First-principles data

- CuBe (Pm-3m, No. 221), tensile loading in the [110] direction, uniaxial stress state: r2SCAN (remark: past the first instability in r2SCAN) smallest copper–beryllium separation at maximum stress between atoms that were neighbours at zero strain 2.29 Å, longest Cu-Be distance at maximum stress among pairs that are neighbours in the undeformed lattice 2.62 Å, shortest Cu–Cu bond length at peak stress among bonds present in the unstrained crystal 2.47 Å, length of the longest original Cu–Cu bond at the stress maximum 3.02 Å, shortest Be–Be bond length at peak stress among bonds present in the unstrained crystal 2.47 Å, length of the longest original Be–Be bond at the stress maximum 3.02 Å